DFT results

DFT-r2SCAN run on Na5B3O6(C2O4) in P-1 finished: cell volume per atom = 12.7 A^3/atom
DFT-PBE run on ScVCrB6 in Pmma finished: cell volume per atom = 8.6 A^3/atom